Simulation summary

Task: estimate the r2SCAN meta-GGA result for interstitial B at the Σ5 (210)[001] symmetric tilt grain boundary in fcc Cu (one B atom per 0.14 nm² of boundary, pulled along its normal at 0 K with the lateral lattice held, 30-site bicrystal 3.6 Å across at its narrowest with boundaries 12 Å apart, strain counted from the clean bicrystal's length).
Answer: distance between the Cu-Cu neighbours that the load stretches most (at the highest stress) 3.22 Å, radius of the largest void, to the nearest nucleus (at the highest stress) 1.8 Å and largest lateral slip between neighbouring atoms (at the highest stress) 0.3 Å